We ran DFT-PBEsol on the band of the Hf-Cl stretch of Cl bonded to Hf (one mode per cell) at the reacting site after the step MoCl5 → MoCl4* + Cl* on bare monoclinic HfO2(-111) (1.3 nm² cell) (remark: such values missed their lab check in r2SCAN+rVV10; the product may have lower forms; less sure, as it couples to atoms that were held) and found that its harmonic wavenumber is 330 cm-1.
When layered hexagonal (held flat) ZnO with Cd on 25% of the cation sites (clamped to the wurtzite phase's (0001) plane at 0% biaxial strain, one quasi-random Zn36Cd12O48 cell) is calculated with DFT (LDA) (remark: not checked against measurements), the energy relative to the wurtzite film is 242.0 meV per formula unit.
When N_O near the a-HfO₂/a-InGaZn₄O₇ interface (interface 2, depth 6.5 Å into a-InGaZn₄O₇, CN(Ga) = 1, CN(In) = 1, CN(Zn) = 2) is calculated with HISS (remark: one site in one model; includes a wider rearrangement of the stack; not converged with the cell's size; the same calculation in HSE06 missed its lab check), the effective correlation energy U (charge +1) is -0.25 eV and the effective correlation energy U (charge 0) is -0.30 eV.
We ran HISS on Si on C's site near the interface of nitrided SiO2 on the polar faces of 4H-SiC (0.7 Å into the 4H-SiC from interface 1, the Si face, (0001), of 4H-SiC against nitrided SiO2, at a site bonded to 4 Si) (remark: one site in one model; includes a wider rearrangement of the stack; its rebonding leaves an atom further out short of a bond; not converged with the cell's size; the same calculation in HSE06 missed its lab check) and found that its effective correlation energy U (charge +3) is -0.93 eV.
We ran ωB97M-V//r2SCAN+rVV10 on W(CO)₆ adsorbed on the hydroxylated (010) surface of β-Ga₂O₃ bearing 5.8 terminal OH/nm² and 5.8 bridging OH/nm² (undissociated, 0.73 molecules/nm²) (remark: not checked against measurements) and found that its adsorption energy (negative if bound) is -0.80 eV.
When the vanadium interstitial in NbC (space group Fm3̄m) is calculated with DFT (r2SCAN) (remark: not checked against measurements), the solution energy (against bulk V) is 6.16 eV.
When Mg diffusion along the Σ3 (112)[1-10] symmetric tilt grain boundary in bcc Mo is calculated with RPBE (remark: the same calculation in r2SCAN missed its lab check), the migration barrier of the pair of substitutional Mg and a vacancy on Mo sites (along [1-10]) is 1.35 eV and the migration barrier of the pair of substitutional Mg and a vacancy on Mo sites (along [11-1]) is 1.18 eV.
We ran RPBE on W grain-boundary diffusion in the (101̄2)[12̄10] symmetric tilt GB of HCP Ru (remark: the same calculation in r2SCAN missed its lab check) and found that its segregation energy from its most stable site in bulk Ru (negative if bound) is -0.17 eV.
When the vapor-phase ligand metathesis of ScBr₃ with BCl₃ giving ScBr₂Cl and BBrCl₂ is calculated with ωB97X-D3(BJ), the Sc-Br distance (reacting bond in the first reactant) is 2.41 Å, the Sc-Br Mayer bond order (reacting bond in the first reactant) is 1.12, the Hirshfeld charge on the Sc in the first reactant is 0.59 e, the B-Cl distance (reacting bond in the second reactant) is 1.74 Å, the B-Cl Mayer bond order (reacting bond in the second reactant) is 1.33 and the Hirshfeld charge on the B in the second reactant is 0.16 e.
When Zn on Pd's site in amorphous Pd80Si20 (mean over sites) is calculated with PBEsol on r2SCAN geometries (remark: the same calculation in r2SCAN missed its lab check; a learned potential made the glass; some hops end in hardly any well; only 2 sites gave a value; sites were chosen for an easy hop of the host's atom), the activation energy of the vacancy hop relative to Pd's own (barrier difference less binding) is -0.03 eV.
We ran DFT-PBEsol on Si diffusion along the coincidence interface of Mo(001) with TiN(001) (8:9 supercell match, relative rotation 45°, with the strain (-0.7% and -0.7%) applied to TiN) (remark: the same calculation in r2SCAN missed its lab check; an idealized interface) and found that its segregation energy from its most stable site in bulk Mo (negative if bound) is -1.76 eV.
We ran DFT (r2SCAN) on Sb_Zn in wurtzite ZnO (total magnetization (μB): 1 for q = +2, 0 for q = +1) (remark: one charge is never the lowest (negative U); such barriers missed their lab check, and real ones can be far lower) and found that its classical capture barrier from the configuration-coordinate curves (electron capture at charge +2) is 0.02 eV, its Marcus capture barrier (electron capture at charge +2) is 0.01 eV, its classical capture barrier from the configuration-coordinate curves (hole capture at charge +1) is 0.03 eV and its Marcus capture barrier (hole capture at charge +1) is 0.02 eV.
When a recoiling O atom in InGaZnO4 (layered, Ga/Zn-ordered structure, axes b < a < c, bonded to 3 In and 1 Zn, 182-atom cell at 0 K, kicked about 3° off [100], 60° from pointing at a bonded neighbour, on a line that passes 0.9 Å from the In atom 3.9 Å ahead, one trajectory after a recoil of 14.3 eV) is calculated with r2SCAN molecular dynamics, the final distance of the struck atom from its site is 4.0 Å.
We ran rev-vdW-DF2 on the band of the wag of CH2 bonded to C and N (mixed with the umbrella of CH3 bonded to C; 2 modes per cell) at the reacting site after the step O-H* + SiMe3(NEt2) → O-SiMe2(NEt2)* + CH4 on amorphous SiO₂ slab bearing 4.1 OH per square nanometer of surface (computational cell 1.5 nm² in area) (remark: not checked against measurements; one small patch, and a learned potential made the glass; the product may have lower forms) and found that its infrared intensity (per cell, field normal to the surface) is 7.6 km/mol.
When Ge on Ga's site next to interstitial N in wurtzite GaN (space group P63mc) (net spin 2 μB at charge +2 and 1 μB at charge +1) is calculated with hybrid DFT (HSE06) (remark: the pair isn't bound at some charges; the carrier changes its orbital on the way; from an extrapolated curve; such barriers missed their lab check, and real ones can be far lower), the classical capture barrier from the configuration-coordinate curves (electron capture at charge +2) is 0.38 eV.
When a Ga atom (bonded to 4 O; 3.40 Å from the defect) (the lower in coupling of 2 such) at an O vacancy holding one H (charge -1; as H on metal; the missing O was bonded to 2 In, 1 Ga and 1 Zn; nearest metals In at 2.1 Å, Zn at 2.1 Å, Ga at 2.3 Å, In at 2.9 Å and Ga at 3.4 Å) in amorphous 2:3:1 indium-gallium-zinc oxide is calculated with HSE06 on r2SCAN geometries (remark: such values missed their lab check; a learned potential made the glass; it may ionize in a larger cell; metals trap two of the electrons, and in HSE06 such forms are almost never as stable as charge +1), the quadrupole coupling C_Q of ⁷¹Ga is -13.8 MHz.